Calculated properties

Crystal, Symmetry, Case, Method, Remark, Result
ordered Mg0.2Hg0.4Zn0.4S, "R3m, #160", "V_S^{×} (site 1 of 5), 30-atom simulation cell, with respect to the elemental phases", SevenNet-l3i5+D3(BJ) (machine-learned potential), -, formation energy E_f 2.34 eV
HfTiSb, P4/nmm, "neutral Ti vacancy, 24-atom cell", r2SCAN, -, mean radial shift ⟨Δr⟩ of the defect's first neighbours (negative if inward) -0.073 Å; maximum host-atom displacement 0.087 Å
Ta-Ni-Zn compound TaNi6Zn, "P-6m2, #187", "Al_Zn, substitution level 1/6", PET-OMat-S (machine-learned potential), -, substitution energy E_sub -1.26 eV
Cs2PbCl2Br2, I4/mmm, "(100) surface, 8.4 Å film", PET-OMAD-S (machine-learned potential), -, surface formation energy 0.12 J m⁻²
ordered Sn0.5Ge0.25Si0.25, "Cm, #8", "V_Si^{×} (site 3 of 3), supercell of 24 atoms", HSE06, -, density of states N(E) averaged over approximately EF ± 0.4 eV 0.149 states/eV per atom
ScZrTi2P2, I4mm, "(100) surface, 5.5 Å film", PBEsol, -, density of states N(E) averaged over approximately EF ± 0.2 eV 1.343 states/eV per atom
lanthanum tin germanide (La5Sn2Ge), "Pbam, #55", "(010)-oriented surface, thickness t = 19.0 Å", vdW-DF2, -, density of states N(E) averaged over approximately EF ± 0.2 eV 1.129 states/eV per atom
Ru-Ir-Ni-Al compound RuIr2NiAl4, "P4mm, #99", -, MACE-MPA-0 (machine-learned potential), -, mean atomic volume 13.3 Å3/atom
Ag-Zn-Ga compound AgZn2Ga, "R3m, #160", "(11-20)-oriented surface, thickness t = 4.4 Å", r2SCAN, -, work function 4.34 eV
CaZnAsH, R-3m, -, PET-OMat-S (machine-learned potential), -, bulk modulus B 54 GPa
dimagnesium tricarbide, "Pnnm, #58", "(100)-oriented surface, thickness t = 10.5 Å", LDA, doubtful: it includes the strain energy of another functional's geometry, surface formation energy 1.57 J m⁻²
magnesium selenide, "Cm, #8", -, MS1, -, mean atomic volume 26.6 Å3/atom
ordered ScTe0.5Se0.5, "P-6m2, #187", -, r2SCAN, -, mean atomic volume 23.1 Å3/atom
ordered CuGa0.75Al0.25O2, "P-3m1, #164", "N_O (site 1 of 4), 3.12% N substitution", r2SCAN, -, total spin magnetic moment of the cell 1 μB; largest local magnetic moment (spin contribution) 0.174 μB
HfTiSiGe, P21/m, "(010) surface, 7.4 Å film", MACE-MPA-0 (machine-learned potential), -, surface formation energy 1.68 J m⁻²
strontium palladium antimonide (SrPdSb), "I4_1md, #109", "V_Sb^{×}, supercell of 30 atoms", r²SCAN+SOC, -, density of states N(E) averaged over approximately EF ± 0.4 eV 0.439 states/eV per atom